| Crystal | Space group | System | Theory | Remark | Result | experimental value |
|---|---|---|---|---|---|---|
| Co₇InMn₄Si₄ | No. 227 | widely separated impurity pair | r2SCAN+rVV10 | - | electronic density of states near the Fermi level (within about 0.4 eV) 0.287 states/eV per atom; degree of spin polarisation around E_F 38.43 %; total spin moment per cell 42.86 μ_B; largest atomic spin magnetic moment 3.403 μ_B | - |
| Rh4InSn6 | I-42m | (001) surface, 14.5 Å film | WC | doubtful | electronic density of states near the Fermi level (within about 0.2 eV) 0.380 states/eV per atom | - |
| MgZr2 | - | (10-11) film, about 14 Å thick, with Ca for the outermost Mg | DFT (PBEsol) | - | electronic density of states near the Fermi level (within about 0.2 eV) 1.104 states/eV per atom | - |
| MoReSn₂W₂ | No. 63 | - | DFT (r2SCAN) | - | calculated VBM–CBM gap 0.0 eV | - |
| Sn2Ge2Si3 | Cm | neutral Sn vacancy (next to 3 Si and 1 Sn), 42-atom cell, from the pure elements | hybrid DFT (HSE06) | doubtful: it includes the strain energy of another functional's geometry | E_f 1.4 eV | - |
| GeS₂Si | No. 5 | - | HSE06+D3 | - | density 2.684 g/cm3; mean NN distance 2.186 Å; mean interatomic distance between silicon and its 4 nearest neighbouring atoms 2.285 Å; mean interatomic distance between germanium and its 4 nearest neighbouring atoms 2.317 Å | - |
| CaGe₂Rh | No. 12 | neutral Vac(Ge) (site 3 of 3), 32-atom simulation cell, with respect to the elemental phases | WC | doubtful: it includes the strain energy of another functional's geometry | E_f 2.0 eV | - |
| Cu₅Sc | No. 191 | Pd(Cu) (6-fold site), 3.33% Pd doping | DFT (PBEsol) | - | electronic density of states near the Fermi level (within about 0.4 eV) 0.555 states/eV per atom | - |
| 4H-cadmium bromide | - | freestanding sheet, 2-layer | r2SCAN+D4 | - | calculated VBM–CBM gap 3.7 eV | bulk CdBr2 (R-3m): band gap 4.5 eV |
| ZrCoGe | P4/nmm | - | DFT-LDA | doubtful: it includes the strain energy of another functional's geometry | enthalpy of formation -0.8 eV per atom | - |
| Ge7Si4C | Cm | neutral Ge vacancy (site 6 of 7), 36-atom cell | DFT (PBEsol) | - | electronic density of states near the Fermi level (within about 0.4 eV) 0.214 states/eV per atom | - |
| ZrWMo2S8 | P-6m2 | Se substituting for S (site 1 of 4), 1 in 24 | LDA (VWN) | doubtful: the cells may differ in a second way, such as a distortion that only some of them made, so their differences needn't come from the stated change | electronic density of states near the Fermi level (within about 0.4 eV) 0.122 states/eV per atom | - |
| GeP₃S₄Y₈ | No. 166 | neutral Vac(S) (site 1 of 2), 32-atom simulation cell, with respect to the elemental phases | DFT (r2SCAN) | - | E_f 5.0 eV | - |
| D019 Co₃Mo | No. 194 | vanadium-on-Co substitution, 1 out of 18 | DFT (r2SCAN) | - | substitutional energy 0.0 eV | - |
| Ga₂GeTe (110) surface | No. 122 | 4.2 Å thick layer | DFT-LDA | - | CBM depth below vacuum 4.2 eV | - |
| Zr2TiSi2 | P4/mbm | - | PET-OMAD-S (machine-learned potential) | - | stiffness matrix element C44 99.24 GPa; polycrystalline Poisson's ratio ν (Hill average) 0.268; polycrystalline longitudinal elastic wave velocity v_l 6.367 km s⁻¹; transverse elastic wave velocity in the polycrystal 3.586 km s⁻¹; Debye characteristic temperature from elastic data 459.8 K | - |
| Ga₂Hf₆Pd | No. 189 | - | DFT (PBEsol) | - | electronic density of states near the Fermi level (within about 0.4 eV) 0.866 states/eV per atom | - |
| Ru3PtGa4 | R-3m | Cd substituting for Ga (14-fold site), 1 in 16 | GAM | - | electronic density of states near the Fermi level (within about 0.4 eV) 0.496 states/eV per atom | - |
| Cd2Pt2SiGe | Pmc21 | - | hybrid DFT (HSE06) | - | calculated VBM–CBM gap 0.0 eV | - |
| Br₃ClOs | No. 9 | Fe(Os), 1 out of 6 | r2SCAN+rVV10 | - | lattice constant a 7.216 Å; lattice parameter b 14.41 Å; lattice parameter c 6.260 Å; average bond length at the dopant site (6 nearest neighbors) 2.556 Å; relative change in mean atomic volume 0.875 % | - |
| Co₄PdSc₅ | No. 123 | - | DFT (r2SCAN) | - | electronic density of states near the Fermi level (within about 0.2 eV) 0.579 states/eV per atom | - |
| SiTaV | No. 189 | - | MS2 | - | net magnetic moment μ 0.4 μB per atom | - |
| AsNiZn | No. 129 | - | DFT (r2SCAN) | - | calculated VBM–CBM gap 0.0 eV | - |
| GePt₄Si | No. 123 | In(Ge), 1 out of 4 | DFT (r2SCAN) | - | lattice constant a 3.954 Å; lattice parameter c 6.296 Å; average bond length at the dopant site (8 nearest neighbors) 2.682 Å; relative change in mean atomic volume 2.300 % | - |
| Ag₂BaZn₂ | No. 139 | Ga(Zn), 1 out of 10 | PET-OMAD-S (machine-learned potential) | - | substitutional energy -0.3 eV | - |
| Hf₂In₃Zr | - | (010)-oriented film, film thickness ca. 13 Å, Miller indices {110} in the underlying tetragonal lattice, Sn substitution at the outermost In positions | DFT (PBEsol) | doubtful | electronic density of states near the Fermi level (within about 0.2 eV) 0.648 states/eV per atom | - |
| AuBa₂Cu | No. 225 | - | DFT (PBEsol) | - | calculated VBM–CBM gap 0.0 eV | - |
| C₈GdTi₇ | No. 69 | small pair separation | DFT (r2SCAN) | - | electronic density of states near the Fermi level (within about 0.4 eV) 0.200 states/eV per atom; degree of spin polarisation around E_F 0.47 %; total spin moment per cell 13.77 μ_B; largest atomic spin magnetic moment 6.865 μ_B; E_int of the pair (< 0 for attraction) -0.496 eV | - |
| Ge₄La₂RhRu₃ | No. 115 | neutral Vac(Ge) (next to 1 Ge and 4 Ru), 30-atom simulation cell, with respect to the elemental phases | PET-OMat-S (machine-learned potential) | - | E_f 3.6 eV | - |
| BiKSSe | No. 160 | neutral Seᵢ, 28-atom simulation cell, with respect to the elemental phases | BLYP | doubtful: it includes the strain energy of another functional's geometry | E_f 2.3 eV | - |
| MnRhSnTi | No. 216 | Fe(Mn), 1 out of 8 | DFT (PBEsol) | doubtful: the moment doesn't fit the electron count, so bands are partly filled on this k-mesh | total spin moment per cell 1.222 μ_B; largest atomic spin magnetic moment 1.349 μ_B | - |
| Pd2SnSe3 | P-3 | neutral Pd interstitial, 36-atom cell | DFT (r2SCAN) | - | electronic density of states near the Fermi level (within about 0.4 eV) 0.489 states/eV per atom | - |